Calculated properties

Crystal  Case  Theory  Remark  Result
amorphous InGaZnO4  Ga atom (bonded to 4 O; 2.65 Å from the defect) at an O vacancy (charge +2; the missing O was bonded to 2 Ga and 1 Zn; nearest metals Zn at 1.9 Å, Ga at 2.1 Å, Ga at 2.7 Å, In at 3.6 Å and Ga at 3.8 Å)  LAK on r2SCAN geometries  such values missed their lab check; a learned potential made the glass; includes a lasting rearrangement of the glass  NQCC C_Q for Ga-71 25.0 MHz
amorphous Ga2O3  Ga atom (bonded to 5 O; 3.88 Å from the defect) at an O vacancy (charge +2; the missing O was bonded to 3 Ga; nearest metals Ga at 2.2 Å, Ga at 2.3 Å, Ga at 2.7 Å, Ga at 3.3 Å and Ga at 3.8 Å)  r²SCAN  such values missed their lab check; a learned potential made the glass  NQCC C_Q for Ga-71 18.4 MHz; quadrupolar asymmetry parameter ηQ 0.37
a-InGaO (In:Ga = 1:2)  Ga atom (bonded to 4 O; 3.17 Å from the defect) at an O vacancy holding one H (charge +1; as H on metal; the missing O was bonded to 1 In and 3 Ga; nearest metals Ga at 2.1 Å, Ga at 2.1 Å, In at 2.2 Å, Ga at 2.4 Å and Ga at 3.2 Å)  LAK on r2SCAN geometries  such values missed their lab check; a learned potential made the glass  NQCC C_Q for Ga-71 16.8 MHz
a-GaZnO (Ga:Zn = 1:1)  Ga atom (bonded to 4 O; 3.77 Å from the defect) at an O vacancy (charge +2; the missing O was bonded to 1 Ga and 3 Zn; nearest metals Zn at 2.0 Å, Zn at 2.3 Å, Zn at 2.5 Å, Ga at 3.2 Å and Ga at 3.2 Å)  HSE06 on r2SCAN geometries  such values missed their lab check; a learned potential made the glass; includes a lasting rearrangement of the glass  NQCC C_Q for Ga-71 -26.4 MHz